Computed values

With r2SCAN, we obtain for a Ga atom (with a share of the trapped electrons; neighbours O at 1.84, 1.91 and 1.95 Å; nearest metal Ga at 2.46 Å; 3.04 Å from the defect) at interstitial H (charge -1; as a hydroxyl; nearest metals Zn at 2.6 Å, In at 2.6 Å, In at 2.7 Å, Ga at 3.0 Å and In at 3.4 Å) in amorphous InGaZnO4 quenched at 270 K/ps (remark: a learned potential made the glass; metals trap two of the electrons, and in HSE06 such forms are almost never as stable as charge +1) a gain of s electrons in the atom's sphere (relative to the same atom without the defect) of 0.11.